r2SCAN gives Si_i in ordered Hf0.5Zr0.5O2 (P2_1) (chemically ordered alloy) (remark: the guest may have taken a host atom's site) a distance from the Si atom to its nearest neighbour, Zr (charge -4) of 2.42 Å.
HSE06 gives Si on O's site in ZrO2 (P42/nmc) (remark: this charge state isn't settled) a distance from the Si atom to its nearest neighbour, Zr (charge -4) of 2.42 Å and a displacement of the Si atom from the lattice site (charge -4) of 0.69 Å.